Calculated properties

* Si (silicon), boron–platinum defect pair (B_Si–Pt_Si), charge +1, C3v symmetry: RPBE at r²SCAN's lattice B–Si separation averaged over 3 neighbours of the defect's boron atom (64-site supercell, single-k-point sampling) 2.080 angstrom